First-principles data

LuHfTaO6 (space group P42nm) / GGA-PBEsol / bulk modulus B0: 208 GPa
Ni6 Ti1 V1 (space group No. 65) / SevenNet-0 (machine-learned potential) / bulk modulus B0: 209 GPa